Calculated properties

When Cu5RhPt2 in P3m1, no. 156 is calculated with MACE-MPA-0 (machine-learned potential), the formation energy from the elements is -0.01 eV atom⁻¹.
When NbIr2Co in Ama2, no. 40 is calculated with SevenNet-0 (machine-learned potential), the formation energy from the elements is -0.42 eV atom⁻¹.
We ran r²SCAN on Ta9S8 in P1, no. 1 and found that its formation energy from the elements is -0.84 eV atom⁻¹.
When CuSi in Immm, no. 71 is calculated with OFR2, the formation energy from the elements is 0.06 eV atom⁻¹.
We ran WC on Mg8TiSi3O16 in Pm, no. 6 (remark: doubtful: it includes the strain energy of another functional's geometry) and found that its formation energy from the elements is -3.00 eV atom⁻¹.
We ran rev-vdW-DF2 on Ge2Te3 in Pnma, no. 62 and found that its formation energy from the elements is -0.02 eV atom⁻¹.
When Rb3RhH6 in Fm-3m, no. 225 is calculated with mBEEF, the formation energy from the elements is -0.39 eV atom⁻¹.
We ran SCAN+rVV10 on NbAu7 in Fm-3m, no. 225 and found that its formation energy from the elements is 0.11 eV atom⁻¹.
When dilithium oxide in I41/amd, no. 141 is calculated with SevenNet-l3i5 (machine-learned potential), the formation energy from the elements is -1.52 eV atom⁻¹. In experiments on Li2O (fluorite type, Fm-3m), the formation enthalpy is -142.4 kcal/mol (298 K).
We ran SevenNet-l3i5 (machine-learned potential) on ScFeCo in Imma, no. 74 and found that its formation energy from the elements is -0.37 eV atom⁻¹.
When ilmenite cadmium metastannate is calculated with r²SCAN, the formation energy from the elements is -1.67 eV atom⁻¹.
We ran PBEsol on HfScIr2 in Pm-3m, no. 221 and found that its formation energy from the elements is -0.94 eV atom⁻¹.
When Pd2NiGe4 in R-3m, no. 166 is calculated with HSE06 (remark: doubtful: it includes the strain energy of another functional's geometry), the formation energy from the elements is -0.29 eV atom⁻¹.
We ran RPA@r2SCAN on TiBi in Pm-3m and found that its formation energy from the elements is -0.04 eV atom⁻¹.
We ran r²SCAN on PbMgS2 in Pmmn, no. 59 and found that its formation energy from the elements is -1.07 eV atom⁻¹.
When Ca2CdO3 in C2/c, no. 15 is calculated with HSE06, the formation energy from the elements is -2.39 eV atom⁻¹.
We ran r²SCAN on BaSc2Se4O12 in P-1, no. 2 and found that its formation energy from the elements is -2.03 eV atom⁻¹.
We ran PBEsol on Cs2ZnSnTeSe3 in Cm, no. 8 and found that its formation energy from the elements is -0.77 eV atom⁻¹.
We ran TM on Nb2MoTe6 in C2/m, no. 12 (remark: doubtful: it includes the strain energy of another functional's geometry) and found that its formation energy from the elements is -0.45 eV atom⁻¹.
When LaPt4Ag in F-43m, no. 216 is calculated with PBEsol, the formation energy from the elements is -0.70 eV atom⁻¹.
We ran vdW-DF-cx on WRu3CoSi5 in P4mm (remark: doubtful: it includes the strain energy of another functional's geometry) and found that its formation energy from the elements is -0.44 eV atom⁻¹.
We ran rVV10 on C5H3Cl2HgI2Bi in C2/c, no. 15 and found that its formation energy from the elements is -0.05 eV atom⁻¹.
When Ba3Mo2O9 in R-3m, no. 166 is calculated with WC (remark: doubtful: it includes the strain energy of another functional's geometry), the formation energy from the elements is -2.61 eV atom⁻¹.
When ordered NiSe1.5S0.5 in C2/m, no. 12 (C2/m ordering, 29% unlike pairs) is calculated with LDA (remark: doubtful: it includes the strain energy of another functional's geometry), the formation energy from the elements is -0.34 eV atom⁻¹.
When HgCd3Se3Te in P3m1, no. 156 is calculated with PBEsol, the formation energy from the elements is -0.44 eV atom⁻¹.
When PdCu4Mg3Zn in Fmm2, no. 42 is calculated with PBEsol, the formation energy from the elements is -0.16 eV atom⁻¹.
When Ti4Mo3 in R-3m is calculated with SevenNet-0 (machine-learned potential), the formation energy from the elements is -0.28 eV atom⁻¹.
We ran r²SCAN on PtAu2Fe4 in Cmmm, no. 65 (remark: doubtful: it includes the strain energy of another functional's geometry) and found that its formation energy from the elements is -0.02 eV atom⁻¹.
When ZrFeCoGa in F-43m, no. 216 is calculated with PET-OMat-S (machine-learned potential), the formation energy from the elements is -0.35 eV atom⁻¹.
We ran HSE06 on HfZrSe2Te2 in P-3m1, no. 164 (remark: doubtful: it includes the strain energy of another functional's geometry) and found that its formation energy from the elements is -1.28 eV atom⁻¹.
When CdSnGeO5 in C2/c, no. 15 is calculated with LDA (remark: doubtful: it includes the strain energy of another functional's geometry), the formation energy from the elements is -1.84 eV atom⁻¹.
When Zr4C2AsSe in P-6m2, no. 187 is calculated with PBEsol, the formation energy from the elements is -1.20 eV atom⁻¹.